Calculated properties

Compound; Space group; Theory; Heat of formation [eV atom⁻¹]
Y2(CN2)3; R-3c; DFT-r2SCAN; -0.93
BaCuO2 (barium cuprate); Cmcm, #63; r2SCAN+U; -1.91
Zr20Sb12N3Te; P-31m, #162; DFT-r2SCAN; -1.00
Be3ZnSe4; I-42m, #121; r2SCAN+rVV10; -0.90